DFT results

gaseous PbH3, name: lead trihydride by ωB97M-V//ωB97X-D3(BJ) (remark: not checked against measurements) → IP_vert 8.29 eV, adiabatic IP 7.41 eV, EA (vertical) 1.56 eV, EA (adiabatic) 2.15 eV, VDE (anion) 2.62 eV
gaseous TaCl(OMe), name: chloro(methoxo)tantalum by PBE0-D3(BJ)//ωB97X-D3(BJ) (remark: not checked against measurements; a ground state's spin is unsure) → IP_vert 7.32 eV, adiabatic IP 7.07 eV, EA (vertical) 0.77 eV, EA (adiabatic) 0.83 eV, VDE (anion) 0.95 eV
gaseous MoBr3, name: molybdenum tribromide by r2SCAN-D4//ωB97X-D3(BJ) (remark: not checked against measurements) → IP_vert 8.51 eV, adiabatic IP 8.44 eV, EA (vertical) 1.92 eV, EA (adiabatic) 2.53 eV, VDE (anion) 3.01 eV
gaseous GaCl2(OSiMe3), name: dichloro(trimethylsiloxo)gallium by ωB97M-V//ωB97X-D3(BJ) (remark: not checked against measurements) → IP_vert 10.34 eV, adiabatic IP 9.31 eV, EA (vertical) 0.13 eV, EA (adiabatic) 1.67 eV, VDE (anion) 3.20 eV
gaseous InF2(OH), name: difluoro(hydroxo)indium by ωB97M-V//ωB97X-D3(BJ) (remark: not checked against measurements) → IP_vert 12.31 eV, adiabatic IP 11.15 eV, EA (vertical) 0.96 eV, EA (adiabatic) 2.05 eV, VDE (anion) 3.15 eV
gaseous RuMeCl, name: chloro(methyl)ruthenium by CCSD(T)//ωB97X-D3(BJ) (remark: not checked against measurements; a ground state's spin is unsure; spin-contaminated) → IP_vert 9.24 eV
gaseous GaFBr, name: bromofluorogallium by B2GP-PLYP-D3(BJ)//ωB97X-D3(BJ) (remark: not checked against measurements) → IP_vert 9.48 eV, adiabatic IP 8.39 eV, EA (vertical) 2.40 eV, EA (adiabatic) 2.99 eV, VDE (anion) 3.49 eV
gaseous VS2, name: vanadium disulfide by PBE0-D3(BJ)//ωB97X-D3(BJ) (remark: not checked against measurements; the double hybrid and the other functionals disagree) → IP_vert 8.83 eV